DFT results

- Ru [P63/mmc], jump of one solute Sb atom into a neighboring Ru vacancy, 2.64 Å jump with fractional vector 0.33, 0.67, 0.5: PBEsol + a wind-force scattering model (remark: the same calculation in r2SCAN missed its lab check; its sign is often wrong in transition metals) electron-wind coefficient K, the wind's effective charge times the resistivity (negative if pushed along the electron flow) (current along the jump) 110 μΩ cm
- aqueous reaction with reactants HBr and GaCl2(AsH2)(H2O) and products AsH3 and GaBrCl2(H2O), undissociated molecules at 1 mol/L in pure water, no explicit solvent: PBE0-D3(BJ)/SMD//B3LYP-D4 (remark: checked against only a few measurements) Gibbs energy of reaction at 25 °C -56.0 kJ/mol
- the gas-phase reaction InCl2(NSi2H6) → InCl2 + NSi2H6, NSi2H6: disilylamido: a collision-limit estimate on ωB97M(2)//PBE0-D3(BJ) (remark: not checked against measurements) log10 of an upper bound on the high-pressure rate constant in s⁻¹ (200 °C) -16.4, log10 of an upper bound on the high-pressure rate constant in s⁻¹ (300 °C) -10.1, log10 of an upper bound on the high-pressure rate constant in s⁻¹ (400 °C) -5.7
- transition state 3 in the aqueous-phase Si–O scission of the SiO2 model cluster Si(OSiH3)F2-OSiH3 by NH3, 3 further explicit waters, etchant at 1 mol/L, associative path; at this point: 3 H transfers: ωB97M-V/SMD//B3LYP-D4 Si-O Wiberg bond order (bond to the leaving group) 0.50, intrinsic atomic orbital charge on the central Si 1.88 e, intrinsic atomic orbital charge on the leaving O -0.99 e
- surface formed by adsorbing HF on bare AlN(10-10) at an areal density of 3.2 nm⁻², 0.93 nm² cell: HSE06//r2SCAN+rVV10 shift of the vacuum level from the unmodified surface (against the potential deep in the slab) 1.34 eV
- bare Mo(110) versus AlN(0001), with NH2 on three in four of the top Al atoms and NH3 on the rest, initial uptake of MoO2Cl2 after the inhibitor acetylacetone (enol) (100 Pa; a full layer wherever it stays), precursor at 10 Pa: transition-state theory on rev-vdW-DF2//r2SCAN+rVV10 (no better than guessing on published processes) (remark: this method missed its lab check on sticking probabilities; first steps on ideal surfaces, not a film's selectivity; the limits are for a further step that takes 1 s or no time; this approach missed its lab check on selectivity; uptake on AlN is rough; uptake on Mo(110) is rough) lower limit of log10 of the uptake rate on Mo(110) over that on AlN (250 °C) -3.2, lower limit of log10 of the uptake rate on Mo(110) over that on AlN (400 °C) -2.5, lower limit of log10 of the uptake rate on Mo(110) over that on AlN (550 °C) -4.1, upper limit of log10 of the uptake rate on Mo(110) over that on AlN (250 °C) -0.1, upper limit of log10 of the uptake rate on Mo(110) over that on AlN (400 °C) -0.1, upper limit of log10 of the uptake rate on Mo(110) over that on AlN (550 °C) 0.4
- CH2C(O)CHCHCHC* dissociation to CH2C(O)CCHCHC* + H* at the (211) surface of rhodium: harmonic transition-state theory on r2SCAN+rVV10//rev-vdW-DF2 (remark: the same calculation in rev-vdW-DF2 missed its lab check on barriers; the slab's lower magnetic state isn't used) log10 of the forward rate constant in s⁻¹ (200 °C) 5.4, log10 of the forward rate constant in s⁻¹ (300 °C) 6.8, log10 of the forward rate constant in s⁻¹ (400 °C) 7.8, log10 of the backward rate constant in s⁻¹ (300 °C, per site at unit coverages) 3.1
- surface reaction CH2* → CH* + H* on the Si-terminated IrSi(011) surface (axes b < a < c): r2SCAN+rVV10//rev-vdW-DF2 (remark: not checked against measurements) reaction energy (each species adsorbed separately) 0.79 eV
- F_O in amorphous Ga-Zn oxide (Ga:Zn = 1:1), at an O site originally bonded to Ga at 1.91 Å, Zn at 1.98 Å, Zn at 2.00 Å, Zn at 2.02 Å: HSE06 (relaxed in HSE06) (remark: a learned potential made the glass; not checked against measurements; one site in one model) transition level below conduction band (+1/-1) -0.68 eV
- the reaction Mo((CH3)3CN)2Cl2(g) + 1/3 O3(g) → Mo(s) + 2 CH3C(CH3)NH(g) + 1/2 C2H4(g) + CO(g) + 2 HCl(g): optB88-vdW//rev-vdW-DF2 (remark: this method missed its lab check, putting depositions too far uphill) electronic reaction energy 2.14 eV, reaction free energy with each gas at 1 bar (200 °C) -1.35 eV, reaction free energy with each gas at 1 bar (300 °C) -2.00 eV, reaction free energy with each gas at 1 bar (400 °C) -2.64 eV
- HfF4(100), reaction Hf(PMe3)* + PMe3(g) → Hf(PMe3)2* at a top Hf atom (originally bonded to 6 F), 1.52 nm² cell: ωB97M-V//r2SCAN+rVV10 (remark: not checked against measurements; a state may be metastable) reaction energy of the ligand's uptake -0.55 eV
- clean monoclinic HfO2(-111) slab, Hf atom (in C9H24HfN3; bonded to 3 N, and to 3 O of the surface) of the adsorbed product of the step Hf(NEtMe)4 → Hf(NEtMe)3* + NEtMe*, coverage 0.76 per nm²: HSE06 ΔSCF on r2SCAN+rVV10 geometries (remark: not checked against measurements; the product may have lower forms; less sure for a transition metal in a compound) core-level Hf 4f7/2 binding-energy shift (relative to Hf bonded to 4 N in gaseous Hf(NEtMe)4) 1.04 eV